Calculated properties

Q: What does r2SCAN+rVV10//rev-vdW-DF2 give for the elementary step cyclo[CH$_2$CH$_2$CH$_2$CH$_2$CH$_2$CH]* → cyclo[CH$_2$CH$_2$CH$_2$CH$_2$CHCH]* + H* on the Ir(211) surface (remark: the same calculation in rev-vdW-DF2 missed its lab check)?
A: The barrier height from the adsorbed reactant to the transition state is 0.18 eV.

Q: What does optB88-vdW//rev-vdW-DF2 give for the reaction dmap* → CH3N(CH3)CH2C(CH3)O* + H* on Al/Ni-terminated NiAl(110) (dmap: 1-dimethylamino-2-propoxide) (remark: the same calculation in rev-vdW-DF2 missed its lab check)?
A: The barrier height from the adsorbed reactant to the transition state is 1.30 eV.

Task: estimate the r2SCAN+rVV10//rev-vdW-DF2 result for cleavage of iodine from surface-bound SiHI$_2$, with SiHI and I both staying adsorbed, on tetragonal WSi$_2$(112) terminated by silicon (remark: the same calculation in rev-vdW-DF2 missed its lab check; the path may rise further; only an estimate, as no saddle converged).
Answer: barrier height from the adsorbed reactant to the transition state 0.45 eV

Q: What does RPBE//rev-vdW-DF2 give for CO$_2$* → CO* + O* on Si-terminated tetragonal MoSi$_2$(112) with 12.1 O/nm² preadsorbed (1.24 nm² cell) (remark: the surface itself rearranges; the layer has a lower arrangement that the search missed; the barrier may be too high, as the path starts above the reactants' lowest state; the layer rearranges into a higher form than its reference, and a lower one may exist; may include a further rebuilding of the surface)?
A: The barrier height from the adsorbed reactant to the transition state is 1.22 eV.

Q: What does optB88-vdW//rev-vdW-DF2 give for the bond scission of adsorbed NHN that gives NH* and N* on rhodium (211) (remark: the same calculation in rev-vdW-DF2 missed its lab check)?
A: The barrier height from the adsorbed reactant to the transition state is 0.46 eV.

Q: What does rev-vdW-DF2 give for the decomposition step of surface-bound cyclic C(CH$_2$CH$_3$)CH$_2$CH$_2$CH$_2$CH to cyclic C(CH$_2$CH$_3$)CH$_2$CH$_2$CHCH plus adsorbed H on Al/Co-terminated CoAl(110) (remark: this method missed its lab check)?
A: The barrier height from the adsorbed reactant to the transition state is 0.22 eV and the E$_{TS}$ relative to the gas-phase reactant is -0.90 eV.

Task: estimate the rev-vdW-DF2 result for the reaction SiCl2CH3* → SiClCH3* + Cl* on Cu(111) (remark: this method missed its lab check).
Answer: barrier height from the adsorbed reactant to the transition state 0.25 eV

Q: What does rev-vdW-DF2 give for the reaction CH$_2$CH(a) → CH$_2$C(a) + H(a) on PtSi(011), Si termination, b < a < c axis convention (remark: this method missed its lab check)?
A: The barrier height from the adsorbed reactant to the transition state is 2.08 eV.

Task: estimate the RPBE//rev-vdW-DF2 result for H transfer to the surface (SiHCl$_3$* → SiCl$_3$* + H*) on the Si-terminated C54-TiSi$_2$(111) slab with a preadsorbed Si adlayer of 8.8 atoms nm⁻² (1.36 nm² cell) (remark: the reactant is unbound in this method, so this means little).
Answer: barrier height from the adsorbed reactant to the transition state 1.17 eV

Task: estimate the rev-vdW-DF2 result for surface decomposition of CHC* to C2* + H* on the Al termination of RuAl(100) (remark: this method missed its lab check).
Answer: barrier height from the adsorbed reactant to the transition state 0.69 eV

Q: What does optB88-vdW//rev-vdW-DF2 give for the reaction Ru(cymene)(chd)* → Ru(cyclo[C(C(CH3)2)CHCHC(CH3)CHCH])(chd)* + H* on Ru(0001) precovered with 10.1 H per nm² (1.59 nm² cell, chd: 1,3-cyclohexadiene, cymene: p-cymene) (remark: the same calculation in rev-vdW-DF2 missed its lab check on clean surfaces' barriers; the search may have missed a lower arrangement of the layer)?
A: The barrier height from the adsorbed reactant to the transition state is 0.42 eV and the change in transition-state energy from the clean surface, with both energies relative to the gas is 0.44 eV.

Q: What does r2SCAN+rVV10//rev-vdW-DF2 give for the dissociation step *C$_2$H$_5$ → *CH$_3$ + *CH$_2$ on the (110) facet of IrAl terminated by both Al and Ir (remark: the same calculation in rev-vdW-DF2 missed its lab check)?
A: The barrier height from the adsorbed reactant to the transition state is 1.51 eV.

Q: What does r2SCAN+rVV10//rev-vdW-DF2 give for the reaction AlH3I* → AlH2I* + H* on Al-terminated θ-CuAl2(001) (remark: the same calculation in rev-vdW-DF2 missed its lab check)?
A: The barrier height from the adsorbed reactant to the transition state is 0.68 eV.

Q: What does optB88-vdW//rev-vdW-DF2 give for the reaction AlH(Me-amd)* → Al(Me-amd)* + H* on Co(0001) (Me-amd: N,N'-dimethylacetamidinate) (remark: the same calculation in rev-vdW-DF2 missed its lab check)?
A: The barrier height from the adsorbed reactant to the transition state is 0.76 eV.

Q: What does RPBE//rev-vdW-DF2 give for SiBrCl$_3$* dissociation to SiCl$_3$* + Br* over Si-terminated TiSi(210) (lattice constants b < c < a) (remark: the reactant is unbound in this method, so this means little)?
A: The barrier height from the adsorbed reactant to the transition state is 0.46 eV.

Task: estimate the r2SCAN+rVV10//rev-vdW-DF2 result for Mo(CO)(NO)* → Mo(CO)* + NO* on Mo(110) (remark: the same calculation in rev-vdW-DF2 missed its lab check; the saddle has no imaginary mode on a rigid slab; an earlier saddle may be higher).
Answer: barrier height from the adsorbed reactant to the transition state 0.81 eV

Q: What does rev-vdW-DF2 give for surface decomposition of Ti(CH$_3$)Cl* to Ti(CH$_3$)* + Cl* on the Al termination of Al$_3$Ti(110) (remark: this method missed its lab check; the program warned about an electronic state)?
A: The barrier height from the adsorbed reactant to the transition state is 1.12 eV.

Q: What does rev-vdW-DF2 give for SiHI$_3$* → SiI$_3$* + H* on Ni/Si-terminated NiSi(111) (remark: this method missed its lab check; further bonds break past the saddle)?
A: The barrier height from the adsorbed reactant to the transition state is 0.08 eV and the E$_{TS}$ relative to the gas-phase reactant is -0.72 eV.

Q: What does optB88-vdW//rev-vdW-DF2 give for the reaction SiCH3* → CH3* + Si* on Ru/Si-terminated CsCl-type RuSi(110) (remark: the same calculation in rev-vdW-DF2 missed its lab check)?
A: The barrier height from the adsorbed reactant to the transition state is 1.41 eV.

Q: What does RPBE//rev-vdW-DF2 give for the reaction Ta((CH3)3CN)(N(CH3)2)* → Ta(N(CH3)2)* + (CH3)3CN* on Al-terminated Al3Ta(110)?
A: The barrier height from the adsorbed reactant to the transition state is 1.73 eV.

Task: estimate the RPBE//rev-vdW-DF2 result for the reaction Hf(NH3)CpCl2* → Hf(NH3)CpCl* + Cl* on Hf/N-terminated HfN(100) (remark: the program warned about an electronic state).
Answer: barrier height from the adsorbed reactant to the transition state 0.36 eV

Task: estimate the RPBE//rev-vdW-DF2 result for SiH$_3$CH$_2$CHCH$_2$* ⟶ SiH$_2$CH$_2$CHCH$_2$* + H* at the Ni-terminated (100) facet of δ-phase Ni$_2$Si (lattice constants b < a < c) (remark: it probably has a faster way to split).
Answer: barrier height from the adsorbed reactant to the transition state 0.03 eV and E$_{TS}$ relative to the gas-phase reactant -1.60 eV

Q: What does r2SCAN+rVV10//rev-vdW-DF2 give for the reaction CH3NC* → CH3* + CN* on Mo/N-terminated β-Mo2N(001) (remark: the same calculation in rev-vdW-DF2 missed its lab check)?
A: The barrier height from the adsorbed reactant to the transition state is 1.33 eV.

Task: estimate the rev-vdW-DF2 result for surface decomposition of CH$_3$C(CH$_2$)N* to CH$_2$C(CH$_2$)N* + H* on the Si termination of NiSi$_2$(111) (remark: this method missed its lab check).
Answer: barrier height from the adsorbed reactant to the transition state 1.01 eV

Q: What does r2SCAN+rVV10//rev-vdW-DF2 give for the dissociation of Ta(cyclo[CCHCHCHCH])(CO)$_4$* into Ta(CO)$_4$* and cyclo[CCHCHCHCH]* on the Si-terminated TaSi$_2$(10$\bar{1}$2) surface (remark: the same calculation in rev-vdW-DF2 missed its lab check; the surface itself rearranges; the barrier may be far too high, as the path may not begin at the reactant's lowest pose)?
A: The barrier height from the adsorbed reactant to the transition state is 1.06 eV.

Q: What does rev-vdW-DF2 give for surface decomposition of SiClF$_2$* to SiClF* + F* on the Si termination of CoSi$_2$(111) (remark: this method missed its lab check)?
A: The barrier height from the adsorbed reactant to the transition state is 0.59 eV.

Q: What does RPBE//rev-vdW-DF2 give for the reaction Al(N(CH3)2)2(CH3)* → Al(N(CH3)2)2* + CH3* on Al-terminated γ-TiAl(110) (remark: the saddle has no imaginary mode on a rigid slab)?
A: The barrier height from the adsorbed reactant to the transition state is 0.76 eV and the E$_{TS}$ relative to the gas-phase reactant is -0.46 eV.

Task: estimate the RPBE//rev-vdW-DF2 result for AlH(CH$_3$)$_2$Cl* → Al(CH$_3$)$_2$Cl* + H* on Al/Sc-terminated Al$_3$Sc(111).
Answer: barrier height from the adsorbed reactant to the transition state 0.09 eV

Q: What does rev-vdW-DF2 give for the bond scission of adsorbed CH$_3$C(CH$_2$)OH that gives CH$_2$C(CH$_2$)OH* and H* on nickel (111) (remark: this method missed its lab check)?
A: The barrier height from the adsorbed reactant to the transition state is 0.67 eV and the E$_{TS}$ relative to the gas-phase reactant is -0.45 eV.